Calculated properties

HfZrGe<sub>2</sub>O<sub>8</sub> (space group No. 82), bismuth substituting for germanium (site 2 of 2), 1 out of 4 | DFT (PBEsol) (remark: doubtful: the moment doesn't fit the electron count, so bands are partly filled on this k-mesh) | cell spin magnetic moment 0.866 μ_B | largest atomic spin magnetic moment 0.153 μ_B
TiMoS<sub>2</sub>Se<sub>2</sub> (space group No. 187), neutral sulfur-on-selenium antisite defect, 24-atom supercell | DFT-LDA (remark: doubtful) | density of states within about 0.4 eV of the Fermi energy 0.368 states/eV per atom